We ran r2SCAN+rVV10 on Al substituting for Zn (Al(Zn)) in CsCl-type MnZn (site fraction 1/16) and found that its density of states within about 0.4 eV of the Fermi level is 0.414 states/eV per atom, its net spin moment of the cell is 0.000 μB and its largest spin moment on one atom is 3.780 μB.
When tetragonal Pd4S [P-42_1c, No. 114] is calculated with r2SCAN, the density of states within about 0.4 eV of the Fermi level is 0.551 states/eV per atom.
We ran r2SCAN on Zr substituting for Sc (Zr(Sc)) in hexagonal ScCu2N2Cl [P-6m2, No. 187] (site fraction 1/4) and found that its density of states within about 0.4 eV of the Fermi level is 0.743 states/eV per atom.
When orthorhombic Pt3ZnS5O [Amm2, No. 38] is calculated with PBE, the density of states within about 0.4 eV of the Fermi level is 0.237 states/eV per atom.
We ran r2SCAN on neutral Au on the Na site (Au(Na)) in tetragonal NaAu2 [I4_1/amd, No. 141] ((001)-oriented, in-plane biaxial strain of -0.5%, supercell size 24 atoms) and found that its density of states within about 0.4 eV of the Fermi level is 0.249 states/eV per atom.
When a neutral Pt-site vacancy (V(Pt)) (next to 6 S) in trigonal PtSeS [P3m1, No. 156] (36 atoms per supercell) is calculated with rev-vdW-DF2, the density of states within about 0.4 eV of the Fermi level is 0.354 states/eV per atom.
We ran PBE on Sn substituting for Bi (Sn(Bi)) in tetragonal Rb2Sc2Bi2S [I4/mmm, No. 139] (site fraction 1/10) and found that its density of states within about 0.4 eV of the Fermi level is 0.259 states/eV per atom.
When a neutral V interstitial in VNiSi [F-43m] (24-atom cell) is calculated with PBE (remark: doubtful: the average over energy may be far from the value at the Fermi level itself, and can even change the other way), the density of states within about 0.4 eV of the Fermi level is 1.062 states/eV per atom.
We ran vdW-DF-cx on monoclinic Ta2Se4S [Cm, No. 8] and found that its density of states within about 0.4 eV of the Fermi level is 0.351 states/eV per atom.
We ran LDA on Pt substituting for Co (Pt(Co)) in B2 CoSi (25% Pt-doped) (remark: doubtful) and found that its density of states within about 0.4 eV of the Fermi level is 0.803 states/eV per atom and its spin polarisation near the Fermi level is -2.52 %.
When trigonal TaNbVN3 [P3m1, No. 156] is calculated with PBEsol, the density of states within about 0.4 eV of the Fermi level is 0.146 states/eV per atom.
We ran PBE on neutral Te on the Pt site (Te(Pt)) (next to 1 S, 3 Se and 2 Te) in monoclinic Pt2SSe2Te [Cm, No. 8] (36 atoms per supercell) and found that its density of states within about 0.4 eV of the Fermi level is 0.292 states/eV per atom.
We ran r2SCAN on Zr substituting for Hf (Zr(Hf)) in cubic Hf3NbN4 [Pm-3m, No. 221] (16.7% Zr-doped) and found that its density of states within about 0.4 eV of the Fermi level is 0.381 states/eV per atom.
When B substituting for C (B(C)) in trigonal HfWCN [P3m1, No. 156] (site fraction 1/9) is calculated with PBE, the density of states within about 0.4 eV of the Fermi level is 0.403 states/eV per atom.
We ran PBEsol on a neutral O interstitial (O(i)) in tetragonal SrPbGe2O6 [P4/mmm, No. 123] (30 atoms per supercell) (remark: doubtful: the average over energy may be far from the value at the Fermi level itself, and can even change the other way) and found that its density of states within about 0.4 eV of the Fermi level is 0.007 states/eV per atom.
We ran PBEsol on neutral Li on the Mg site (Li(Mg)) (14-fold site) in trigonal Mg3Li2Au [P-3m1, No. 164] (36 atoms per supercell) and found that its density of states within about 0.4 eV of the Fermi level is 0.357 states/eV per atom.